formula & space group & case & lab value & theory & remark & ΔH$_{f}$ [eV per atom] \\
\hline
HfNb2TiO8 & P2/m & - & - & SCAN & doubtful: it includes the strain energy of another functional's geometry & -3.13 \\
Al$_{2}$B$_{6}$N$_{5}$P$_{3}$ & P3m1, trigonal & - & - & DFT (r2SCAN) & - & -0.62 \\
IrNO$_{2}$F$_{6}$ & Cmmm, orthorhombic & - & - & r2SCAN+D3(BJ) & - & -1.20 \\
Nb4CrCuB4 & P4/m & - & - & OFR2 & - & -0.62 \\
BaAl$_{2}$TiO$_{6}$ & R3, rhombohedral & R3 order with 67% unlike pairs & - & DFT (r2SCAN) & - & -3.33 \\
ordered Zn$_{0.3}$Hg$_{0.1}$Cd$_{0.6}$S$_{0.2}$Te$_{0.8}$ & P1, triclinic & - & - & DFT (PBEsol) & - & -0.39 \\
Al$_{3}$N$_{2}$As & R32, rhombohedral & - & - & r2SCAN+rVV10 & - & -0.71 \\
ZnCuSn$_{2}$O$_{6}$ & R3, rhombohedral & - & - & DFT-LDA & doubtful: it includes the strain energy of another functional's geometry & -1.51 \\
Hf$_{3}$NbSe$_{8}$ & P$\bar{6}$m2, hexagonal & - & - & DFT (r2SCAN) & doubtful: it includes the strain energy of another functional's geometry & -1.25 \\
Pb$_{3}$Hg$_{2}$S$_{5}$ & C2/m, monoclinic & - & - & DFT-LDA & doubtful: it includes the strain energy of another functional's geometry & -0.40 \\
potassium hexafluoroaluminate & I4/m, tetragonal & - & K3AlF6 (tetragonal, I41/a): formation enthalpy -3326.3 kJ/mol (298 K) & hybrid DFT (HSE06) & - & -3.29 \\
delta-Pd2Al3 & P-3m1 & - & - & TPSS & doubtful: it includes the strain energy of another functional's geometry & -0.72 \\
NaCaTlSn & F$\bar{4}$3m, cubic & - & - & rev-vdW-DF2 & - & -0.41 \\
MnAg4Sn & R3m & - & - & PET-OMat-S (machine-learned potential) & - & 0.19 \\
ordered CoAsTe$_{0.75}$Se$_{0.25}$ & R3, rhombohedral & - & - & DFT (PBEsol) & - & -0.33 \\
SrO2 & Pa-3 & - & SrO2 (I4/mmm): formation enthalpy -153.6 kcal/mol (298 K) & MACE-MPA-0 (machine-learned potential) & - & -2.02 \\
Ag3AuCd2Ge2S4Se4 & C2 & - & - & hybrid DFT (HSE06) & - & -0.38 \\
Pb2Cd2SSe3 & R3m & - & - & DFT (PBEsol) & - & -0.42 \\
ScIrPdB$_{2}$ & I$\bar{4}$m2, tetragonal & - & - & RPA@r2SCAN & - & -0.57 \\
MnCo & P4/mmm & - & - & WC & not the ground state; doubtful: it includes the strain energy of another functional's geometry & 0.00 \\
Cr$_{3}$Al & Pm$\bar{3}$n, cubic & - & - & LAK & - & 0.36 \\
Ti$_{4}$VN$_{4}$ & I4/m, tetragonal & - & - & RPA@r2SCAN & - & -1.56 \\
Zr2VGe6 & C222 & - & - & DFT (PBEsol) & - & -0.48 \\
Pt3Ag5 & P4/mmm & - & - & rMS-RPBEl & - & 0.02 \\
SnTiSSe$_{3}$ & Pm, monoclinic & - & - & rVV10 & - & -0.71 \\
Pd$_{2}$Pb & P6$_{3}$/mmc, hexagonal & - & - & DFT (r2SCAN) & - & -0.24 \\
CaPdSn$_{4}$ & Cmcm, orthorhombic & - & - & PET-OMAD-S (machine-learned potential) & - & -0.48 \\
Mg$_{2}$SnS$_{4}$ & P$\bar{3}$m1, trigonal & - & - & DFT (PBEsol) & - & -0.99 \\
SrNbF$_{6}$ & Fm$\bar{3}$m, cubic & - & - & MS1 & - & -3.31 \\
Sc$_{4}$AgCu$_{2}$Zn & R$\bar{3}$m, rhombohedral & - & - & r2SCAN+SOC & - & -0.31 \\
V$_{4}$NiGaC$_{2}$ & P$\bar{6}$m2, hexagonal & - & - & mBEEF & - & -0.45 \\
AgAu$_{2}$In & Cmc2$_{1}$, orthorhombic & - & - & WC & - & -0.06 \\